Computed values

| Compound | Symmetry | System | Theory | Remark | E$_a$ for diffusion, equilibrium c$_v$, Sc-rich [eV] | E$_a$ for diffusion, equilibrium c$_v$, Al-rich [eV] |
|---|---|---|---|---|---|---|
| ScAl | Pm-3m | Ga migration by the vacancy mechanism, starting from Ga on Sc's site and a vacancy of Sc, whose lowest pair has Ga moved to Al's site, rich limits set by the pure elements or spontaneous vacancies, ignoring other compounds | RPBE on r²SCAN geometries | the same calculation in r2SCAN missed its lab check; the whole cell distorts, so it may depend on the cell's size; an upper bound; diffusion in real samples may be far faster | 1.88 | 1.02 |